According to PBEsol on HSE06 geometries, an O vacancy (charge 0; 3.0 Å into the orthorhombic Hf0.5Zr0.5O2 from the interface; nearest its centre are Hf at 2.1 Å, Zr at 2.1 Å and Zr at 2.3 Å) in a stack of orthorhombic Hf0.5Zr0.5O2(100) on amorphous SiO2 (remark: atoms' shifts narrowly missed their lab check; one small model of the interface; the alloy is an ordered stand-in) has a defect-induced initial-state ΔEB(Hf 4f) for one atom at a distance of 2.1 Å from the defect center of -0.11 eV, a defect-induced initial-state ΔEB(Zr 3d) for one atom at a distance of 2.1 Å from the defect center of -0.05 eV, a defect-induced initial-state ΔEB(Zr 3d) for one atom at a distance of 2.3 Å from the defect center of -0.26 eV, a defect-induced initial-state ΔEB(Hf 4f) for one atom at a distance of 2.5 Å from the defect center of -0.24 eV, an initial-state O 1s core-level shift (CLS) in binding energy due to the defect for a single atom at 2.5 Å from its centre (lower in value of 2 inequivalent sites there) of 0.07 eV and an initial-state O 1s core-level shift (CLS) in binding energy due to the defect for a single atom at 2.5 Å from its centre (higher in value of 2 inequivalent sites there) of 0.16 eV.